First-principles data

- ZrB2 (No. 65): GGA-PBE density ρ 6.071 g/cc, nearest-neighbor distance averaged over all atoms 2.070 angstrom, average distance d_avg from Zr to the 12 nearest atoms 2.548 angstrom; vs measured: ZrB2 (AlB2 type, P6/mmm): density = 6.09 g/cm³ (X-ray density)
- Al3In2GaP3As3 (No. 8): GGA-PBEsol density ρ 4.174 g/cc, nearest-neighbor distance averaged over all atoms 2.414 angstrom, a-axis length 6.987 angstrom, lattice constant b 12.11 angstrom, c-axis lattice parameter 6.964 angstrom, angle β between the conventional lattice vectors a and c 109.5 degrees